Computed values

At the HSE06-D3(BJ)//r2SCAN+rVV10 level, the etch step ClF3(g) → ClF2 (near the surface, with no covalent bond to it) + F (on 1 S), where the ClF2 is held as an anion (ClF3 breaking its Cl-F bond) on monolayer WS2 (A_cell = 1.39 nm²) (remark: its k-points omit Γ, so the gap may be too wide) shows a calculated band gap of the thin slab before the reaction step, including surface states of 2.49 eV, an E_HOMO (slab, before reaction, vs. vacuum) of -6.18 eV, a vacuum-referenced lowest unoccupied eigenvalue of the slab prior to the step of -3.69 eV, a calculated band gap of the thin slab at the transition state, including surface states of 1.17 eV and a calculated HOMO–LUMO gap of the thin slab with the reaction products adsorbed, including surface states of 1.75 eV.

According to HSE06-D3(BJ)//r2SCAN+rVV10, the etch step (*C)3Si(OH) + HF(g) → (*C)2SiF(OH) + *CH (HF breaking the Si-C back bond) on OH-terminated 4H-SiC(0001) (one OH per surface Si atom) (A_cell = 0.98 nm²) (remark: on the hexagonally stacked one of this polytype's two terraces) has a calculated band gap of the thin slab before the reaction step, including surface states of 3.38 eV, an E_HOMO (slab, before reaction, vs. vacuum) of -6.29 eV, a vacuum-referenced lowest unoccupied eigenvalue of the slab prior to the step of -2.91 eV, a calculated band gap of the thin slab at the transition state, including surface states of 3.35 eV and a calculated HOMO–LUMO gap of the thin slab with the reaction products adsorbed, including surface states of 3.33 eV.

According to HSE06-D3(BJ)//r2SCAN+rVV10, the etch step (*Si)(*SiH)2SiH + CF3(g) → (*Si)(*SiH)2Si• + CHF3(g) (CF3• taking H) on Si(110) with a monolayer of H (one on each outermost Si atom) (A_cell = 1.25 nm²) (remark: its k-points omit Γ, so the gap may be too wide) has a calculated band gap of the thin slab before the reaction step, including surface states of 2.51 eV, an E_HOMO (slab, before reaction, vs. vacuum) of -5.54 eV, a vacuum-referenced lowest unoccupied eigenvalue of the slab prior to the step of -3.03 eV, a calculated band gap of the thin slab at the transition state, including surface states of 2.27 eV, a calculated thin-slab band gap including surface states after the reaction step and removal of any gaseous product of 1.57 eV and a highest occupied orbital energy ε_HOMO of the slab relative to E_vac (post-step, any volatile product removed) of -5.28 eV.

At the HSE06-D3(BJ)//r2SCAN+rVV10 level, the etch step (*Ge)2(*GeH)GeH + HF(g) → (*Ge)(*GeH)GeHF + *GeH (HF breaking the Ge-Ge back bond) on Ge(100)-(2×1), with one H on each dimer atom (1.28 nm² cell) (remark: its k-points omit Γ, so the gap may be too wide) shows a calculated band gap of the thin slab before the reaction step, including surface states of 1.75 eV, an E_HOMO (slab, before reaction, vs. vacuum) of -5.11 eV, a vacuum-referenced lowest unoccupied eigenvalue of the slab prior to the step of -3.36 eV, a calculated band gap of the thin slab at the transition state, including surface states of 1.59 eV and a calculated HOMO–LUMO gap of the thin slab with the reaction products adsorbed, including surface states of 1.77 eV.

At the HSE06-D3(BJ)//r2SCAN+rVV10 level, the reaction N-SiH2I* + H → N-SiH2* + HI (ligand's removal by a hydrogen atom; following N-H* + SiH2I2 → N-SiH2I* + HI; the grafted Si is bonded to one NH of the surface) on (0001) face of β-Si3N4 bearing 6.0 NH2 and 6.0 NH per 100 Å² (A_cell = 1.50 nm²) shows a calculated thin-slab band gap including surface states before the reaction of 4.44 eV, a pre-reaction HOMO level of the slab relative to E_vac of -5.41 eV, a lowest unoccupied eigenvalue of the slab prior to the step (E_vac = 0) of -0.97 eV, a calculated thin-slab band gap including surface states after the reaction and removal of any gaseous product of 2.70 eV, a position of the slab's highest filled level on the vacuum scale following the reaction and release of any volatile product of -4.71 eV and a slab LUMO energy relative to vacuum after the reaction step (any gaseous product removed) of -2.01 eV.

According to r2SCAN+rVV10, the etch step (*O)2SiF2 + CHF3(g) → (*O)SiF3 + *OCHF2 (CHF3 breaking the Si-O back bond) on hydroxylated (0001) surface of α-quartz SiO2 with 9.7 geminal Si-OH groups per nm² (A_cell = 1.44 nm²) has a calculated band gap of the thin slab before the reaction step, including surface states of 6.22 eV, a calculated band gap of the thin slab at the transition state, including surface states of 2.98 eV and a calculated HOMO–LUMO gap of the thin slab with the reaction products adsorbed, including surface states of 6.29 eV.

According to HSE06-D3(BJ)//r2SCAN+rVV10, the etch step *Al + *NH2 + HF(g) → *Al-F + NH3(g) (HF turning NH2 into NH3) on AlN(10-10) with coadsorbed NH2 (one on each surface Al) and H (one on each surface N) (A_cell = 0.93 nm²) (remark: the saddle covers only a later part of the step) has a calculated band gap of the thin slab at the transition state, including surface states of 4.74 eV.

According to HSE06-D3(BJ)//r2SCAN+rVV10, the etch step (*Si)2SiCl2 → the surface without it + SiCl2(g) (SiCl2 leaving; once the site has reacted with 1 Cl2) on Cl-covered Si0.5Ge0.5(100) surface (2×1, 1 Cl on each dimer atom) (reactant geometry at Si: r(Si–Cl) = 2.04, 2.06 Å and r(Si–Si) = 2.33, 2.33 Å, scissile bond 2.33 Å, A_cell = 1.22 nm²) (remark: includes the strain of a crowded layer; its k-points omit Γ, so the gap may be too wide; one random arrangement of the alloy) has a calculated band gap of the thin slab before the reaction step, including surface states of 1.84 eV, an E_HOMO (slab, before reaction, vs. vacuum) of -6.56 eV, a vacuum-referenced lowest unoccupied eigenvalue of the slab prior to the step of -4.72 eV, a calculated thin-slab band gap including surface states after the reaction step and removal of any gaseous product of 1.14 eV, a highest occupied orbital energy ε_HOMO of the slab relative to E_vac (post-step, any volatile product removed) of -6.64 eV and a lowest unoccupied energy level of the slab relative to vacuum after the reaction step and removal of any gaseous product of -5.51 eV.

At the HSE06-D3(BJ)//r2SCAN+rVV10 level, a neutral Sn atom on C's site in H-covered diamond(111) (0.88 nm² cell) (remark: includes a rearrangement of the surface; its k-points omit Γ, so the gap may be too wide) shows a calculated gap of the thin slab with its surface states (with Sn in the top atomic layer) of 3.01 eV, a highest occupied level of the slab (with Sn in the top atomic layer, relative to vacuum) of -3.67 eV, a lowest unoccupied level of the slab (with Sn in the top atomic layer, relative to vacuum) of -0.66 eV, a calculated gap of the thin slab with its surface states (with Sn in the second atomic layer) of 3.28 eV, a highest occupied level of the slab (with Sn in the second atomic layer, relative to vacuum) of -3.86 eV and a lowest unoccupied level of the slab (with Sn in the second atomic layer, relative to vacuum) of -0.58 eV.

At the HSE06-D3(BJ)//r2SCAN+rVV10 level, the etch step *Ga + *OH + HBr(g) → *Ga-Br + H2O(g) (HBr turning OH into H2O) on GaN(10-10) with coadsorbed OH (one on each surface Ga) and H (one on each surface N) (A_cell = 0.99 nm²) shows a calculated band gap of the thin slab before the reaction step, including surface states of 3.84 eV, an E_HOMO (slab, before reaction, vs. vacuum) of -7.14 eV, a vacuum-referenced lowest unoccupied eigenvalue of the slab prior to the step of -3.30 eV, a calculated thin-slab band gap including surface states after the reaction step and removal of any gaseous product of 3.84 eV, a highest occupied orbital energy ε_HOMO of the slab relative to E_vac (post-step, any volatile product removed) of -7.41 eV and a lowest unoccupied energy level of the slab relative to vacuum after the reaction step and removal of any gaseous product of -3.57 eV.

At the r2SCAN+rVV10 level, the reaction NH2* + aniline → NHPh* + NH3 (surface group's replacement) on amorphous Si2N2O with 1.7 NH2, 3.4 OH and 3.4 NH per nm² (A_cell = 1.18 nm²) (remark: its edge-sharing tetrahedra may be unusually reactive; one patch of a glass that a learned potential made) shows a calculated thin-slab band gap including surface states after the reaction and removal of any gaseous product of 4.21 eV.

According to HSE06-D3(BJ)//r2SCAN+rVV10, the etch step COF2(g) → COF (on 1 Ga and 1 O) + F (on 2 Zn) (COF2 breaking its C-F bond) on bare surface of noncrystalline InGaZnO4 (A_cell = 1.16 nm²) (remark: one patch of a glass that a learned potential made; the saddle covers only a later part of the step) has a calculated band gap of the thin slab at the transition state, including surface states of 3.04 eV.

At the HSE06-D3(BJ)//r2SCAN+rVV10 level, the etch step CH2F2(g) → CH2F (on 1 O) + F (on 1 Al) (CH2F2 breaking its C-F bond) on bare (0001) surface of α-Al2O3 (A_cell = 1.37 nm²) shows a calculated band gap of the thin slab before the reaction step, including surface states of 6.16 eV, an E_HOMO (slab, before reaction, vs. vacuum) of -7.43 eV, a vacuum-referenced lowest unoccupied eigenvalue of the slab prior to the step of -1.28 eV, a calculated band gap of the thin slab at the transition state, including surface states of 4.28 eV and a calculated HOMO–LUMO gap of the thin slab with the reaction products adsorbed, including surface states of 5.87 eV.

At the HSE06-D3(BJ)//r2SCAN+rVV10 level, the reaction H2O(g) → OH* + H* (dissociative adsorption; OH goes to the In atom and H to the P atom) at two top atoms that surface each other across a trough (bare In and bare P) on clean (110)-oriented InP surface (A_cell = 1.47 nm²) (remark: its k-points omit Γ, so the gap may be too wide) shows a calculated thin-slab band gap including surface states before the reaction of 2.37 eV, a pre-reaction HOMO level of the slab relative to E_vac of -5.83 eV, a lowest unoccupied eigenvalue of the slab prior to the step (E_vac = 0) of -3.46 eV, a calculated thin-slab band gap including surface states at the transition state of 2.36 eV and a calculated HOMO–LUMO gap of the thin slab with adsorbed reaction products (including surface states) of 2.34 eV.

According to HSE06-D3(BJ)//r2SCAN+rVV10, a neutral N atom on Si's site in H/Si(001)-(2×1) surface (A_cell = 2.36 nm²) (remark: includes a rearrangement of the surface; its k-points omit Γ, so the gap may be too wide) has a calculated gap of the thin slab with its surface states (with N in the third atomic layer (between the dimer rows)) of 1.39 eV, a highest occupied level of the slab (with N in the third atomic layer (between the dimer rows), relative to vacuum) of -5.24 eV, a lowest unoccupied level of the slab (with N in the third atomic layer (between the dimer rows), relative to vacuum) of -3.86 eV, a calculated gap of the thin slab with its surface states (with N in the third atomic layer (under a dimer row)) of 1.46 eV, a highest occupied level of the slab (with N in the third atomic layer (under a dimer row), relative to vacuum) of -5.07 eV and a lowest unoccupied level of the slab (with N in the third atomic layer (under a dimer row), relative to vacuum) of -3.61 eV.